DFT results

Q: What does r²SCAN+rVV10 give for Rb3SrCd2Cl9 [P-3m1]?
A: The basal-plane hole effective mass is 1.1 m0 and the hole effective mass along the c axis is 1.7 m0.

Task: estimate the HSE result for Cs2HfBrCl5 [I4mm].
Answer: calculated E_g^dir 4.98 eV, calculated band-gap energy (incl. SOC) 4.79 eV and calculated min. direct gap (incl. SOC) 4.79 eV

Q: What does r²SCAN give for Ca4PdZn [P4/mmm]?
A: The width of the hyperbolic region is 0.00 eV and the mean imaginary part of the interband dielectric function from 800 to 2500 nm is 29.

Task: estimate the r²SCAN result for La2Cu2P3 [C2/m].
Answer: real part of the dielectric function at 633 nm 11 and ε_2 at 633 nm 13

Q: What does r²SCAN give for Zr2Ni2Rh4B [I4/mmm]?
A: The ħω_p (intraband, unscreened) is 3.24 eV, the lowest principal unscreened plasma frequency is 2.78 eV, the lowest plasmon frequency is 11.67 eV, the solar absorptance at zero transmittance is 45 %, the visible transmittance T_vis at a film thickness of 10 nm is 14 % and the width of the hyperbolic region is 0.00 eV.

Task: estimate the r²SCAN+rVV10 result for C13H7F6N5 [C2/c].
Answer: density of states effective mass for electrons 4.1 m0, effective density of states at the conduction band edge at 300 K 2.1e+20 per cm³, CB1–CB2 separation 0.00 eV, effective mass (holes) 15 m0, effective hole mass for density of states calculations 11 m0 and N_v at 300 K 9.3e+20 per cm³

Q: What does r²SCAN+rVV10 give for YbBr3 [C2/m]?
A: The electron effective mass at 12° from c* is 5.4 m0, the electron effective mass along the b axis is 17 m0 and the electron effective mass along a direction 12° from [100] is 20 m0.

Task: estimate the r²SCAN with spin–orbit coupling result for Li4Ra3As4 [Immm].
Answer: energy separation of the spin-split valence bands 0.00 meV, VB spin-splitting coefficient α 0.00 eV Å, CB spin splitting 0.00 meV and conduction-band spin-splitting coefficient α 0.00 eV Å